RPBE predicts that hexagonal TaNb₄N₅ in P6̄m2, No. 187 (+2% uniaxial strain along [0001]) has an electronic density of states near the Fermi level (within about 0.2 eV) of 0.075 states/eV per atom.